Within rev-vdW-DF2, AlF₃(ads) on Mo(111) (remark: this method missed its lab check on binding energies) is found to have a G_ads (harmonic), 10 Pa, 200 °C of -1.94 eV, a G_ads (harmonic), 10 Pa, 300 °C of -1.68 eV and a G_ads (harmonic), 10 Pa, 400 °C of -1.43 eV.